compound; system; method; atomic p spin population ρp (PAW sphere) [electrons]
h-BN; nitrogen-on-boron antisite defect paired with a boron vacancy (NB–VB), at the measured lattice, charge -2, spin 1/2, about C1 symmetry, nucleus: N with 1 N at 1.29 Å and 1 B at 1.43 Å, 1.29 Å from the atom with the most spin; HSE06; 0.171